Simulation summary

- monoclinic PbBiO2F in P21/m, monoclinic, point defect Li_Pb, 1/6 substitution: DFT-LDA (remark: doubtful: it includes the strain energy of another functional's geometry) substitution energy 0.18 eV
- rhombohedral Nb2Mn3Pt in R-3m, rhombohedral, point defect Pd_Pt, 1/4 substitution: DFT (PBEsol) substitution energy 0.85 eV
- Ta3AlC2 in P63/mmc, Bi substituting for Al, 1 in 8: r2SCAN+SOC (remark: doubtful: it includes the strain energy of another functional's geometry) substitution energy 2.91 eV
- monoclinic Mg2Pb3S3Se2 in C2/m, monoclinic, point defect As_S (next to 3 Mg and 3 Pb), 1/9 substitution: GAM (remark: doubtful: the cells may differ in a second way, such as a distortion that only some of them made, so their differences needn't come from the stated change) substitution energy 2.02 eV
- trigonal TiPtTe4 in P-3m1, trigonal, point defect Sb_Pt, 1/4 substitution: HSE06+D3(BJ) substitution energy 2.04 eV
- tetragonal Fe4AlSi3 in P4/mmm, tetragonal, point defect In_Al, 1/4 substitution: r2SCAN meta-GGA substitution energy 3.21 eV
- tetragonal Ti4Pt3NiGe4 in P-4m2, tetragonal, point defect Sb_Ge (4-fold site), 1/16 substitution: DFT (PBEsol) substitution energy 0.79 eV
- tetragonal SFMO in I4/m, tetragonal, point defect Nb_Mo, 1/4 substitution: HSE06 hybrid DFT (remark: doubtful: it includes the strain energy of another functional's geometry) substitution energy -3.26 eV
- tantalum disulfide, point defect Br_S in a sheet, 1/24 substitution: PET-OMAD-S (machine-learned potential) substitution energy 0.05 eV
- Ti6Rh7Al16 in Fm-3m, Ge substituting for Al (9-fold site), 1 in 16: rev-vdW-DF2 (remark: doubtful: it includes the strain energy of another functional's geometry) substitution energy 0.16 eV
- cubic Sr4Al6O12S in I-43m, cubic, point defect Sn_Al, 1/12 substitution: HSE06 hybrid DFT (remark: doubtful: it includes the strain energy of another functional's geometry) substitution energy 6.48 eV
- Sb2Se2Te in R-3m, P substituting for Se, 1 in 14: r2SCAN meta-GGA (remark: doubtful: it includes the strain energy of another functional's geometry) substitution energy 1.25 eV
- orthorhombic W3MoS6Se2 in Imm2, orthorhombic, point defect Te_Se, 1/4 substitution: DFT-LDA (remark: doubtful: it includes the strain energy of another functional's geometry) substitution energy 0.98 eV
- monoclinic Cd2Sn2P3Sb in C2, monoclinic, point defect Se_P (site 2 of 2), 1/12 substitution: HSE06 hybrid DFT (remark: doubtful) substitution energy 0.07 eV
- tetragonal Hf2Cu2Ga in P4/mbm, tetragonal, point defect Li_Ga, 1/6 substitution: r2SCAN+SOC (remark: doubtful: it includes the strain energy of another functional's geometry) substitution energy 1.76 eV
- stannite Cu2ZnSiTe4 in I-42m, Ru substituting for Zn, 1 in 5: vdW-DF2 (remark: doubtful: it includes the strain energy of another functional's geometry) substitution energy 1.99 eV